First-principles data

In3ScAl2Sb6 [Pmm2] by SevenNet-0 (machine-learned potential) (remark: without LO-TO splitting) → highest optical phonon frequency at Γ 276 1/cm
Nb2Ru [P-3m1], at 2 GPa by HISS → D(E) averaged from about 0.2 eV below to about 0.2 eV above EF 0.283 states/eV per atom
CdZn2Te3 (cadmium zinc telluride) [Cc] by SevenNet-l3i5+D3(BJ) (machine-learned potential) → arithmetic mean of the Voigt and Reuss shear moduli 15.65 GPa, aggregate Young's modulus Y (VRH) 42.17 GPa, Poisson's ratio from the Hill-averaged bulk and shear moduli 0.348, longitudinal wave velocity of the polycrystalline aggregate 3.423 km/s, vt (polycrystal) 1.654 km/s, θD from elastic constants 177.6 K
CaO4Br2 [Ccce] by r²SCAN+D3(BJ) → mh* (harmonic average over directions) 2.848 m_0
MgBeCd4Se2Te4 [C2] by BEEF-vdW → V/N 31.6 A^3/atom
Sc-Mo compound ScMo5 [Cmmm] by OFR2 → D(E) averaged from about 0.2 eV below to about 0.2 eV above EF 0.586 states/eV per atom
LaIn2BiTe4 (lanthanum indium bismuth telluride) [P2/m], +1.2% biaxial strain in the (001) plane by DFT-LDA (remark: without LO-TO splitting) → highest optical phonon frequency at Γ 137 1/cm
Al4Ga2Sb5As [R3] by DFT-LDA → mh* (harmonic average over directions) 0.163 m_0, ΔE_mix vs. R3 Al2GaSb3 and R3 Al2GaAs3 0.037 meV/atom
Ge3S2Se [Cmcm] by GGA-PBEsol (remark: without LO-TO splitting) → highest optical phonon frequency at Γ 199 1/cm
Pb3CdSTe3 [R3m] by HSE → V/N 30.7 A^3/atom
LaInS3 [Pnma] by mBEEF → CBM effective mass 1.33 m_0
PtCo3Al4 [P4/mmm] by r²SCAN → mass per unit volume 8.262 g/cm3, avg. NN distance rNN 2.480 angstrom, lattice parameter a 2.801 angstrom, c lattice constant 12.29 angstrom, average distance from the Pt site to its 14 nearest neighbors 2.799 angstrom